With r2SCAN molecular dynamics, we obtain for one impact of a neutral 25 eV Ar atom on α-cristobalite SiO2(101) surface carrying 4.9 OCH3 per nm² (normal incidence, aimed 0.1 Å from the highest Si atom, on a line passing 1.24 Å from H 1.9 Å above the top and 1.33 Å from C 0.8 Å above the top, slab at 0 K, depth measured below the host's highest atom, negative above it) (remark: one trajectory, not a mean) an instantaneous separation r between the projectile and its nearest neighbour at 1.2 fs of 2.99 Å, an instantaneous separation r between the projectile and its nearest neighbour at 7.1 fs of 2.42 Å, an instantaneous separation r between the projectile and its nearest neighbour at 13 fs of 1.95 Å, an instantaneous separation r between the projectile and its nearest neighbour at 19 fs of 1.81 Å, an instantaneous separation r between the projectile and its nearest neighbour at 25.2 fs of 1.98 Å and an instantaneous separation r between the projectile and its nearest neighbour at 33 fs of 1.75 Å.
With HSE06, we obtain for polar o-HfO2 co-doped on the cation sublattice with Ba (3.12%) and Mo (3.12%) (0 GPa, Hf30BaMoO64 quasirandom supercell, single configuration, single domain, 1-axis on the long axis, 3-axis on the polarization vector as defined from cubic fluorite) (remark: not checked against measurements) an e31 piezoelectric coefficient of -5.10 C m⁻², an e32 piezoelectric coefficient of -2.58 C m⁻², an e15 piezoelectric coefficient of -0.70 C m⁻² and an e24 piezoelectric coefficient of 0.49 C m⁻².
Calculations on an ordered monolayer of the carboxylic acid C12H24O3 (R-COOH → RCOO* + H*, R = 11-hydroxyundecyl, H* on a surface anion) on clean (001) surface of monoclinic HfO2 (3.79 × 10¹⁴ molecules/cm², 1 per cell) with optB88-vdW on rev-vdW-DF2 geometries (remark: this kind of calculation missed its lab check; such changes were mostly too negative; the surface may rebuild to a lower form; includes a rearrangement of the surface) yield a WF shift vs. uncoated substrate (flat-band vacuum-level step) of -1.83 eV.
Calculations on the ledge along [0-11] characteristic of vicinal planes tilted towards (100) from the (211) face of cubic W (Im-3m) (vicinal model: unreconstructed (411), single-height steps, terrace width = 4.6 Å) with PBEsol (remark: such dipoles came out smaller than the few measured ones) yield a step-edge dipole p_step per unit cell along the step (positive if the work function drops) of 0.159 D.
Calculations on a bilayer of H-WSeTe (Se-W-Te from the bottom) midway between AbA BcB and AbA CaC stacking (sites lettered from the bottom, anions in capitals) with LDA (remark: not checked against measurements) yield an E − E(AbA BcB) of 26.42 meV per unit cell, a vdW gap d_vdW (atomic plane to atomic plane) of 3.360 Å and a potential step (top vacuum minus bottom vacuum) of 1230.6 mV.
Calculations on CH3CH(CH3)N_ads → CH3C(CH3)N_ads + H_ads on aluminum-terminated Ni2Al3(10-11) with RPBE//rev-vdW-DF2 (remark: not checked against measurements) yield a reaction energy with each species adsorbed separately of 0.19 eV.
With DD-PBE0 on HSE06 geometries, we obtain for the complex formed by a Si dopant on an Al site and a Ge dopant on an Al site in 2H-AlN (charge +1, spin 1/2, about Cs symmetry, nucleus: Al with 4 N at 1.88 to 1.90 Å, 3.13 Å from the atom with the most spin, mean of 2 alike) (remark: this charge is never the stable one) a ²⁷Al CQ of -2.93 MHz and a Voronoi spin population of the atom of 0.004 electrons.
With HSE06 ΔSCF on r2SCAN+rVV10 geometries, we obtain for a surface Si atom (bonded to Si and 2 Ge, and to O of the adsorbate; 2.1 Å below the adsorbate-free surface's top heavy atom) beside reacted MoO2Cl2 (turned into Cl3MoO2 (with Cl from the slab, on Si)) on chlorine-passivated Si0.5Ge0.5(100)-2×1 surface (one Cl on each dimer atom) (at a coverage of 0.82/nm²) (remark: its lab check passed, but had no case like this; one random arrangement of the alloy; other products may be lower) an EB(Si 2p3/2) (adsorbate-free surface E_vac = 0, calibrated to one experimental line) of 106.20 eV and a Si 2p3/2 BE shift from the substrate signal of 0.76 eV.
Calculations on the reaction 1/2 S2(g) → S(surface) on 3.7 S/nm² adsorbed on the initially bare 4H-SiC (11-20) surface (1.07 nm² supercell) with rev-vdW-DF2//r2SCAN+rVV10 (remark: r2SCAN+rVV10 missed its lab check on metals) yield an average ΔE of reaction over the coverage range from zero to the present coverage of -2.41 eV and a mean reaction energy between 0.9 nm⁻² and this coverage of -2.48 eV.
With r2SCAN-D4/SMD//B3LYP-D4, we obtain for the aqueous oxidation of the Si-Si bond of SiH(OSiH3)2-SiH3 (a cluster model of silicon's native oxide) by H2SO5 (one-step oxidation mechanism, with 3 additional explicit waters, etchant as a preformed complex at 1 M) (remark: this method missed its lab check) a ΔG‡ at 25 °C (maximum rise in G from the reactants or any prior minimum) of 82.4 kJ/mol and a decadic logarithm of the Eyring–Polanyi rate per bond in s⁻¹ at 25 °C with the pre-formed etchant complex at 1 mol dm⁻³ of -1.6.
With RPBE//r2SCAN+rVV10, we obtain for the removal of one surface atom as InBr2(g) on Br-covered InP(110) at a coverage of 10.9 Br atoms/nm², starting from the clean surface (1.47 nm² supercell) (remark: not checked against measurements; a rebuilt layer, which a real surface needn't reach; an upper bound) a removal energy at the easiest site found, with any ligands taken from the surface of 1.44 eV.
Calculations on the initially clean β-Si3N4(10-10) surface after adsorption of 4.5 HBr molecules per nm² (1.32 nm² supercell) with HSE06//r2SCAN+rVV10 (remark: a rebuilt layer, which a real surface needn't reach) yield a change in vacuum level on surface modification, aligned to the potential in the slab interior of -0.50 eV.
Calculations on an O atom (in CHO2; bonded to C, and to La of the surface; accepting an H bond from O) of the adsorbed product of the step OH* + HCOOH → O2CH* + H2O on hydroxylated hexagonal La2O3(0001) (10.0 OH/nm²) (at a coverage of 0.83/nm²) with HSE06 ΔSCF on r2SCAN+rVV10 geometries (remark: not checked against measurements; one of several forms of this termination; the surface is metastable, as it has a lower form; the product may have lower forms; a little less sure, as it converged slowly) yield an EB(O 1s) − EB(O 1s, O bonded to C in HCOOH gas) of -2.98 eV.
Calculations on the C40 VSi2(0001) / 7 atomic planes of N-terminated rock-salt TiN(111) / C40 VSi2(0001) junction (layers given from bottom to top, coincidence supercell of 3:7:3 surface cells, strain ≤ 0.6%, close-packed directions rotated by 18° then 18° from one crystal to the next) with r²SCAN (remark: this method missed its lab check; an idealized interface; a lower structure may exist) yield a Wad of the TiN on the lower VSi2 of 2.57 J/m^2.
Calculations on the etch step *Ta + *OH + HF(g) + H2O(g) → *Ta-F + H2O(g) + H2O(g) (HF turning OH into H2O, with H2O as the proton's relay) on amorphous Ta2O5 slab terminated with OH at an areal density of 4.7 nm⁻² (at a site with one Ta that starts bonded to O at 1.88, O at 1.89, O at 1.90, O at 1.91 and O at 2.05 Å, 1.27 nm² cell) with r2SCAN+rVV10 (remark: one patch of a glass that a learned potential made; the saddle may be that of another motion; the surface is metastable, as it has a lower form) yield a Ta-F distance at the transition state (a bond that the reaction forms) of 2.20 Å, a transition-state O-H distance, shorter of the two bonds made of 1.29 Å, an O-H distance at the TS (longer of the two bonds formed) of 2.40 Å, a scissile F–H bond length in the transition structure of 1.08 Å, a scissile O–H bond length in the transition structure of 0.97 Å and a scissile O–Ta bond length in the transition structure of 1.95 Å.
Calculations on an ordered alloy with selenium at a site fraction x = 1/16 on the molybdenum sublattice of Mo (Im-3m) (Mo15Se (Pm-3m), neutral cell, [100] uniaxial tension with lateral and shear stresses relaxed) with r²SCAN yield a strain perpendicular to both the pulling direction and [010] at 1% axial extension of -0.3 %, a strain perpendicular to both the pulling direction and [010] at 2.5% axial extension of -0.7 %, a strain perpendicular to both the pulling direction and [010] at 5% axial extension of -1.5 %, a strain perpendicular to both the pulling direction and [010] at 7.5% axial extension of -2.1 %, a strain perpendicular to both the pulling direction and [010] at 10% axial extension of -2.9 % and a strain perpendicular to both the pulling direction and [010] at 12.5% axial extension of -3.7 %.
Calculations on P21/c ZrO2 with 12.5% of the cations replaced by Ti (epitaxial constraint: polar phase (001), biaxial strain +2%, orientation of lowest energy for this phase, 1 SQS, Zr28Ti4O64) with HSE06 on r2SCAN+rVV10 geometries (remark: not checked against measurements) yield a calculated band gap (counting any defect levels) of 4.64 eV.
Calculations on carbon trapped by the boron vacancy in hexagonal HfB2 (P6/mmm) (C coordinated by 3 B, vacancy formation energy included, C from CH4 releasing H2, removed B referenced to elemental B) with PBEsol on rescaled r2SCAN geometries (remark: not checked against measurements) yield a solution energy E_sol excluding zero-point energy of 3.21 eV and an energy of solution corrected for zero-point vibrations using r2SCAN frequencies of 2.66 eV.
Calculations on the Ta_Si substitutional defect at the (114) symmetric [1-10]-tilt grain boundary in C11b WSi2 (solute coverage of one atom per 0.82 nm²) with RPBE (remark: not checked against measurements) yield a minimum segregation energy over all sites, relative to a substitutional site in bulk WSi2 (negative if bound) of -1.96 eV.
With G0W0@ωB97X-D3(BJ)//ωB97X-D3(BJ), we obtain for gaseous Sn(SiH3) (name: (silyl)tin) (remark: not checked against measurements) an ionization energy of occupied level 1, counted from the highest, degenerate levels grouped of 7.2 eV, an ionization energy of occupied level 2, counted from the highest, degenerate levels grouped of 8.5 eV, an ionization energy of occupied level 3, counted from the highest, degenerate levels grouped of 8.8 eV, an ionization energy of occupied level 4, counted from the highest, degenerate levels grouped of 12.3 eV, an ionization energy of occupied level 5, counted from the highest, degenerate levels grouped of 13.6 eV and an ionization energy of occupied level 6, counted from the highest, degenerate levels grouped of 14.4 eV.
With HSE06-D3(BJ)//r2SCAN+rVV10, we obtain for a neutral S atom on N's site in H/GaN(0001) (three out of four top-layer atoms carry H, 1.05 nm² simulation cell) (remark: r2SCAN+rVV10 missed its lab check; the polar slab has an unscreened field; the reference has a trapped carrier, so it depends on that one's depth) a total-energy difference E_2nd layer − E_6th layer of -1.63 eV and an E_seg(6→4), negative = favourable of -0.54 eV.
With RPBE//r2SCAN+rVV10, we obtain for the reaction O-Ta(NtBu)(NEt2)2* + H2O → O-Ta(NtBu)(NEt2)(OH)* + HNEt2 (co-reactant's ligand exchange; following O-H* + Ta(NtBu)(NEt2)3 → O-Ta(NtBu)(NEt2)2* + HNEt2; the grafted Ta is bonded to one O and two OH of the surface) on hydroxylated Al2O3(0001) of the α phase, with 15.3 bridging OH groups per nm² (cell area 1.37 nm²) (remark: not checked against measurements; includes a rearrangement after desorption) a desorption energy of the gaseous byproduct of -1.80 eV.
With HSEsol, we obtain for an Ag dopant on a Zn site in wurtzite ZnO (global-minimum configuration found for each charge state) (remark: not checked against measurements) a lowest principal value of the elastic dipole tensor for q = -1, EF = E_VBM (positive = expansive) of 6.3 eV, an elastic dipole tensor, middle principal component, q = -1, EF at VBM, positive if the defect expands the lattice of 6.3 eV and a largest principal value of the elastic dipole tensor in charge state -1 with the Fermi level at the VBM (positive for lattice expansion) of 7.2 eV.
Calculations on the complex formed by a Ga dopant on a Zr site and a C dopant on an O site in monoclinic ZrO2 (P2_1/c) (charge 0, spin 1/2, on the O site with 3 Zr at a mean 2.09 Å, about C1 symmetry, nucleus: O with 3 Zr at 2.03 to 2.18 Å, 2.98 Å from the atom with the most spin) with r2SCAN on HSE06 geometries (remark: this charge is never the stable one; in a test radical the isotropic part was over 25% off the all-electron value) yield an isotropic part of the ¹⁷O hyperfine tensor of -8.18 MHz and a ¹⁷O anisotropic hfi parameter (A∥ − a)/2 of -2.71 MHz.
With HSE06 on r2SCAN geometries, we obtain for a Zn atom (bonded to 4 O at 1.88 to 2.05 Å) in a-GaZnO (Ga:Zn = 1:5) (no defects, quench #6) (remark: such values missed their lab check; a learned potential made the glass) an electric quadrupole interaction constant C_Q(⁶⁷Zn) of 21.4 MHz.
Calculations on O-deficient site (V_O) with added H close to the a-HfO2/a-Al2O3 interface (0.9 Å from interface 1 on the amorphous HfO2 side) with HISS (remark: one site in one model; a metastable level in HSE06; its depth differs with its charge; the same calculation in HSE06 missed its lab check) yield a defect level (0/-1) above EV of a-HfO2 of 4.83 eV.
Calculations on the reaction Ir(MeCp)(cod)* → Ir(MeCp)* + cod* on Ir(111) precovered with 5.6 CO per nm² (1.61 nm² cell, cod: 1,5-cyclooctadiene) with harmonic transition-state theory on optB88-vdW//rev-vdW-DF2 (remark: the same calculation in rev-vdW-DF2 missed its lab check on clean surfaces' barriers; a lower path, on which other bonds change too, may exist; DFT didn't follow the whole path; may be too fast, as any rise to the separated fragments isn't counted) yield a log₁₀ of the forward rate constant kf (s⁻¹) at 200 °C of -4.8, a log₁₀ of the forward rate constant kf (s⁻¹) at 300 °C of -1.5, a log₁₀ of the forward rate constant kf (s⁻¹) at 400 °C of 0.9 and a log10 of the reactive sticking coefficient at 300 °C, neglecting site blocking by the layer of -8.8.
With PBE0-D3(BJ) on r2SCAN+rVV10 geometries, we obtain for one He atom in amorphous GeO2 (at one cell's bottleneck, in a ring of 8 Ge and 8 O atoms, centred 2.24 Å from the nearest atom of the undisturbed glass, closest contact He to O 2.38 Å) (remark: not checked against measurements; a learned potential made the glass) an activation energy for permeation, from the gas phase to the top of the easiest path through the glass of 0.16 eV and a percolation barrier for diffusion through the glass, measured from the deepest site of 0.21 eV.
With LAK on r2SCAN geometries, we obtain for an O atom (bonded to 1 In and 2 Ga; 3.10 Å from the defect) at an O vacancy with one H 2.1 Å away (charge -1; as H on metal; the missing O was bonded to 1 In and 2 Ga; the metals nearest to the vacant site are Ga at 1.6 Å, Ga at 1.6 Å, In at 2.3 Å, Ga at 3.5 Å and Ga at 3.8 Å) in In-Ga-Zn oxide (amorphous, 2:3:1 metal atomic ratio) (remark: such values missed their lab check; a learned potential made the glass; metals trap two of the electrons, and in HSE06 such forms are almost never as stable as charge +1) a C_Q(¹⁷O) of 5.40 MHz.
With HSE06, we obtain for Ga on As's site next to a vacancy of As in zinc-blende GaAs (F-43m) (charge +2, spin 1/2, about Cs symmetry, nucleus: Ga with 1 Ga at 2.35 Å and 2 As at 2.43 to 2.44 Å, 2.35 Å from the atom with the most spin) (remark: probably depends on the cell's size; the isotropic part lacks core polarization) a principal value of A(⁶⁹Ga) closest to zero of -73.7 MHz, a ⁶⁹Ga A-tensor eigenvalue of intermediate magnitude of -74.2 MHz and a ⁶⁹Ga A-tensor eigenvalue of largest magnitude of -77.9 MHz.
Calculations on the aqueous cleavage of the Sn-O bond of Sn(OH)F2-OSn(OH)3 (a cluster model of SnO2) by HF with H3O⁺ (3 further explicit waters, etchant at 1 mol/L, its parts already together, a path on which the metal first binds the new group) with LC-ωPBE-D3(BJ)/SMD//B3LYP-D4 (remark: this method missed its lab check; includes the metal's uptake of water; the metal may hold too few waters; forms with a further bridge, which can be much lower, were left out) yield a reactant-complex free energy at 25 °C, referenced to the free reactants of -154.8 kJ/mol, a relative Gibbs energy ΔG of the intermediate (bond uncleaved, incoming non-water group bound to the metal, 25 °C, separated reactants as zero) of -181.8 kJ/mol, a Gibbs free energy of TS2 (Sn–O bond cleavage) relative to the separated reactants at 25 °C of -105.8 kJ/mol and a ΔG(separated reactants → product complex) at 25 °C of -172.8 kJ/mol.
With HSE06 on r2SCAN geometries, we obtain for a Zn atom (neighbours O at 1.93, 1.94 and 2.06 Å; H at 1.74 Å; nearest metal Zn at 2.85 Å; 1.74 Å from the defect) at interstitial H (charge -1; as H on metal; nearest metals Zn at 1.7 Å, In at 1.9 Å, Zn at 2.8 Å, Zn at 3.0 Å and Zn at 3.4 Å) in a-InZnO (In:Zn = 2:1) (remark: such values missed their lab check; a learned potential made the glass; usually not the lowest form at this charge; includes a lasting rearrangement of the glass) an electric quadrupole interaction constant C_Q(⁶⁷Zn) of -25.8 MHz and a quadrupole asymmetry parameter η of 0.48.